Computed values

compound  symmetry  system  method  remark  result
cubic perovskite strontium titanate  -  -  AM05  doubtful  directionally averaged hole effective mass (harmonic mean) 1.127 m0
InAlSbAs  P3m1  -  PBEsol  -  average volume per atom 28.5 Å³ per atom
orthorhombic intermetallic Sc3V3Bi2  Amm2, no. 38  -  PBE  doubtful  lattice constant a 4.884 Å; b-axis lattice constant 6.223 Å; lattice parameter c 10.53 Å; calculated density 7.321 g/cm^3; mean nearest-neighbour distance 2.763 Å; shortest center-to-vertex distance in the Sc coordination polyhedron 2.927 Å
monoclinic hafnium niobium carbide Hf3Nb3C5  Cm, no. 8  -  PBE  -  average volume per atom 12.9 Å³ per atom
orthorhombic MgSiP2 (magnesium silicon phosphide)  Pna21, no. 33  -  PBE  -  E_f -0.44 eV atom⁻¹
Cs2LiInCl6  R-3m  -0.8% biaxial strain in the (0001) plane  r²SCAN  -  directionally averaged hole effective mass (harmonic mean) 1.662 m0; energy relative to the unstrained structure 0.730 meV per atom; average of the two in-plane principal stresses (tension taken as positive) -0.397 GPa
trigonal WMoSe2Te2  P3m1, no. 156  -  rev-vdW-DF2  -  lattice constant a 3.418 Å; lattice parameter c 13.54 Å; calculated density 8.400 g/cm^3; mean nearest-neighbour distance 2.613 Å
α-silicon nitride  -  -2.25% biaxial (0001) strain at constant perpendicular cell length  MACE-MPA-0 (machine-learned potential)  -  energy relative to the unstrained structure 18.66 meV per atom; average of the two in-plane principal stresses (tension taken as positive) -12.95 GPa